Calculated properties

Si0.56Mg0.44O0.95N0.407 glass by a learned potential → mass density 2.776 g/cc, atom density 83.274 atoms/nm³, average coordination number of the cations 4.350
Hf0.54Al0.23Si0.23O0.754N0.754 glass by r²SCAN+rVV10 (remark: a learned potential made the glass) → mass density 7.15 g/cc
glassy Ni55Mo45 (at.%) by r2SCAN meta-GGA (remark: a learned potential made the glass) → mass density 9.69 g/cc
amorphous Zr69Si31 by r2SCAN meta-GGA (remark: a learned potential made the glass) → mass density 5.889 g/cc, mean coordination number (MCN) 12.023, bond length (mean) 3.071 Å, formation energy -0.514 eV atom⁻¹
amorphous As25Ge24Te51 by r²SCAN+rVV10 (remark: a learned potential made the glass) → mass density 5.290 g/cc, Young's modulus (Y) 23.519 GPa, mean coordination number (MCN) 2.740, bond length (mean) 2.611 Å, formation energy 0.073 eV atom⁻¹
(SnO2)0.52(SiO2)0.26(ZnO)0.22 glass by r²SCAN+rVV10 (remark: a learned potential made the glass) → mass density 5.208 g/cc, Young's modulus (Y) 97.492 GPa, average coordination number of the cations 4.977, bond length (mean) 1.951 Å, formation energy -2.034 eV atom⁻¹
amorphous Ag6Te87Se7 by r²SCAN+rVV10 (remark: a learned potential made the glass) → mass density 5.946 g/cc, Young's modulus (Y) 21.373 GPa, mean coordination number (MCN) 2.680, bond length (mean) 2.845 Å, formation energy 0.107 eV atom⁻¹
(SiO2)0.667(Al2O3)0.193(B2O3)0.14 glass by r²SCAN+rVV10 (remark: a learned potential made the glass) → mass density 2.27 g/cc
(Al2O3)0.638(ZrO2)0.276(Nb2O5)0.086 glass by r²SCAN+rVV10 (remark: a learned potential made the glass) → mass density 3.890 g/cc, Young's modulus (Y) 147.073 GPa, average coordination number of the cations 5.084, bond length (mean) 1.901 Å, formation energy -3.252 eV atom⁻¹
amorphous Ta₁₇.₃Al₉.₃Ti₅.₄O₆₈ by r²SCAN+rVV10 (remark: a learned potential made the glass) → mass density 6.12 g/cc
amorphous Hf43Al32Ti25 oxide by r²SCAN+rVV10 (remark: a learned potential made the glass) → mass density 6.484 g/cc, Young's modulus (Y) 153.660 GPa, average coordination number of the cations 5.701, bond length (mean) 1.987 Å, formation energy -3.471 eV atom⁻¹
Ge20Si9S71 glass (at.%) by a learned potential → mass density 2.089 g/cc, atom density 31.592 atoms/nm³, average CN 2.590
Al0.53Y0.47O0.83N0.447 glass by r²SCAN+rVV10 (remark: a learned potential made the glass) → mass density 4.18 g/cc
amorphous Fe72Co18B10 by r2SCAN meta-GGA (remark: a learned potential made the glass) → mass density 7.69 g/cc
HfO2–ZrO2 glass (90 mol% HfO2, 10 mol% ZrO2) by r²SCAN+rVV10 (remark: a learned potential made the glass) → mass density 9.159 g/cc, Young's modulus (Y) 150.887 GPa, average coordination number of the cations 6.445, bond length (mean) 2.112 Å, formation energy -3.715 eV atom⁻¹
amorphous Al57Ca43 oxynitride with 13% N by r²SCAN+rVV10 (remark: a learned potential made the glass) → mass density 2.960 g/cc, Young's modulus (Y) 106.187 GPa, average coordination number of the cations 4.816, bond length (mean) 2.103 Å, formation energy -2.994 eV atom⁻¹
amorphous As16In8Te76 by r²SCAN+rVV10 (remark: a learned potential made the glass) → mass density 5.572 g/cc, Young's modulus (Y) 19.341 GPa, mean coordination number (MCN) 2.523, bond length (mean) 2.776 Å, formation energy 0.033 eV atom⁻¹
glassy Ni80Al20 by r2SCAN meta-GGA (remark: a learned potential made the glass; some cells are partly ordered) → mass density 7.77 g/cc
(TiO2)0.857(Ta2O5)0.143 glass by r²SCAN+rVV10 (remark: a learned potential made the glass) → mass density 5.08 g/cc
glassy Fe60Co20B20 by r2SCAN meta-GGA (remark: a learned potential made the glass) → mass density 7.54 g/cc
(ZnO)0.765(Ga2O3)0.235 glass by r²SCAN+rVV10 (remark: a learned potential made the glass) → mass density 5.366 g/cc, Young's modulus (Y) 94.126 GPa, average coordination number of the cations 4.254, bond length (mean) 1.943 Å, formation energy -1.737 eV atom⁻¹
amorphous In31Sn27Zn25W17 oxide by r²SCAN+rVV10 (remark: a learned potential made the glass) → mass density 6.666 g/cc, Young's modulus (Y) 101.422 GPa, average coordination number of the cations 5.419, bond length (mean) 2.053 Å, formation energy -1.854 eV atom⁻¹
(HfO2)0.864(Al2O3)0.108(Nb2O5)0.028 glass by r²SCAN+rVV10 (remark: a learned potential made the glass) → mass density 8.270 g/cc, Young's modulus (Y) 143.005 GPa, average coordination number of the cations 6.050, bond length (mean) 2.057 Å, formation energy -3.588 eV atom⁻¹
amorphous Si18Ga9Ge6Se67 by r²SCAN+rVV10 (remark: a learned potential made the glass) → mass density 3.804 g/cc, Young's modulus (Y) 17.550 GPa, mean coordination number (MCN) 2.747, bond length (mean) 2.342 Å, formation energy -0.381 eV atom⁻¹